Simulation summary

We ran rVV10 on a 2D form of tetragonal SiSe₂ (P4̄m2, no. 115) (thickness of 3 layers) and found that its calculated minimum direct band gap is 0.800 eV. When Hf_Np in tetragonal NpSi₃ (P4/mmm, no. 123) (1 out of 8) is calculated with GGA-PBEsol, the density of states within about 0.4 eV of the Fermi energy is 1.053 states/eV per atom, the spin polarisation in the vicinity of the Fermi level is 8.84 % and the maximum spin magnetic moment on a single atom is 2.429 μ_B. We ran rev-vdW-DF2 on monoclinic W₂S₂SeTe (Cm, no. 8) and found that its harmonic average of the effective mass of holes over crystal directions is 0.969 m_0. When the (110) surface of MoCr4 (I4/m) (9.1 Å film) is calculated with HSE, the calculated band gap is 0.0 eV. We ran HSE on Au_In⁰ in tetragonal PdAuAgIn (P4₂/mmc, no. 131) (32-atom host supercell) and found that its density of states within about 0.4 eV of the Fermi energy is 0.283 states/eV per atom. We ran r²SCAN+D3(BJ) on P substituting for Se (site 7 of 9) in Hf5SSe9 (P1) (1 in 18) and found that its calculated widest DOS gap near the Fermi level EF is 0.664 eV and its calculated energy separation between the highest filled and lowest empty states is 0.000 eV. When Zr_Fe in rhombohedral BiFeO₃ (1 out of 8) is calculated with HSE (remark: doubtful: it includes the strain energy of another functional's geometry), the substitutional energy is -4.2 eV. We ran r²SCAN on Zr_Hf in tetragonal HfMoN (P4/nmm, no. 129) (12.5% Zr doping) and found that its density of states within about 0.4 eV of the Fermi energy is 0.383 states/eV per atom.